Computed values

r2SCAN predicts that Bi1 O7 P2 (P2_1/c, #14) has a bismuth 6s density of states at the Fermi energy per eV per bismuth atom of 0.46, a bismuth 6p density of states at the Fermi energy per eV per bismuth atom of 0.013, a phosphorus 3p density of states at the Fermi energy per eV per phosphorus atom of 0.018 and an oxygen 2p density of states at the Fermi energy per eV per oxygen atom of 0.19.
r²SCAN+U predicts that C2 Cu1 O6 Rb2 (C2/m, #12) has a mean Bader effective charge Q_B of Rb of 0.89 e, a mean Bader effective charge Q_B of Cu of 1.21 e, a mean Bader effective charge Q_B of C of 2.34 e and a mean Bader effective charge Q_B of O of -1.28 e.
r2SCAN predicts that LaPdAuAl2 intermetallic (P4/nmm, #129) has a CIELAB lightness L* of 78, a CIELAB red-green coordinate a* of 1, a yellowness (b*) of 4 and a C* of 4.
r²SCAN+rVV10 gives Ag1 K5 O2 S1 (P4/mmm, #123) a CBM effective mass of 1.30 m_e.
r²SCAN+rVV10 predicts that rubidium actinium neptunium telluride (Rb2AcNpTe4) (P2/m, #10) has a net magnetic moment μ of 0.00 μB/atom.
r2SCAN predicts that Ba1 Ge2 Mn1 S6 (C2/c, #15) has an effective mass of electrons at an angle of 10° to the crystallographic c axis of 0.45 m_e, a b-axis electron effective mass of 1.9 m_e and an electron mass in a direction 10° away from the perpendicular to the b–c plane of 3.0 m_e.
r2SCAN predicts that Ba6IrPt intermetallic (R-3, #148) has a bulk elastic modulus of 15 GPa.
r²SCAN+rVV10 gives Ba2ZnBi2 intermetallic (Cmc2_1, #36) an EFG V_zz (Zn) of -1.84 ×10²¹ V/m², an asymmetry parameter of the electric field gradient at Zn of 0.59, a modulus of the zinc nuclear quadrupole coupling e²Qq/h of 5.44 MHz and a highest zero-field quadrupole resonance frequency of the Zn nuclei of 1.54 MHz.